MgZn7Se8 [I-42m, #121]
functional: PET-OMat-S+D3(BJ) (machine-learned potential)
remark: without LO-TO splitting
highest zone-center phonon frequency: 316 cm-1

Zn2InSb2 [I4/mmm, #139], under biaxial strain of -2.4% in the (110) plane
functional: r2SCAN+SOC
volume: 25.0 Å³/atom